Computed values

We ran DFT-r2SCAN on tetragonal ordered Cs0.25Rb0.25K0.5NaSe (space group I4mm) and found that its average volume per atom is 30.7 Å³ per atom.
As measured, undoped SiO2 (phase not stated) has a band gap of 9.0 eV (indirect). When a H dopant on an O site (H_O) (site 1 of 3) in orthorhombic silica (space group Ama2) (1 out of 32) is calculated with DD-PBE0 (remark: doubtful), the computed maximum bandgap in the neighbourhood of the Fermi energy is 4.945 eV.
We ran DFT-PBEsol on rhombohedral HgIn4As4Se (space group R3m) and found that its elastic stiffness c33 is 99.65 GPa, its elastic stiffness c44 is 20.85 GPa and its Poisson's ratio (Hill) is 0.310.
When MgSc3Fe8 (space group R3m) is calculated with DFT-PBEsol, the cell length a is 4.817 Å and the lattice parameter c is 23.61 Å.
When Ge substituting for Sn (4-fold site) in BaIr2Sn2 (space group Cmme) (1 in 12) is calculated with DFT-r2SCAN, the density of electronic states g(E) within roughly 0.4 eV on either side of the Fermi level is 0.549 states/eV per atom.
When O substituting for F in Sr5Pb3F (space group Fmmm) (1 in 4) is calculated with DFT-PBEsol, the density of electronic states g(E) within roughly 0.4 eV on either side of the Fermi level is 0.612 states/eV per atom.
We ran DFT-HSE06 on the (0001) surface of RhZn2Ga (space group P63/mmc) (15.8 Å film) (remark: doubtful: it includes the strain energy of another functional's geometry) and found that its E_surf is 1.15 J/m2.
When the (100) surface of ZrTiSn (space group I4/mmm) (5.9 Å film) is calculated with PBEsol+DMFT, the long-time d-shell moment in the paramagnet (maximum over sites) is 0.888 μ_B, the largest instantaneous d-electron local moment is 1.848 μ_B and the mass enhancement factor is 1.409.